rhombohedral AlGaSe₂Te (space group #160)
functional: rev-vdW-DF2
mean atomic volume: 25 Å^3/atom